DFT results

With WC, we obtain for ScInPbI6 (P312) a computed smallest valence-to-conduction band gap at the same k-point of 1.809 eV.

With r²SCAN, we obtain for Pt2Ni3TiAl6 (Amm2) (+0.75% uniaxial strain along [100]) a unit cell dimension a of 2.867 Å, a lattice parameter b of 6.564 Å, a c of 17.15 Å, a crystal density of 7.984 g/cc, a mean nearest-neighbor separation of 2.526 Å and a smallest first-neighbour distance of platinum of 2.586 Å.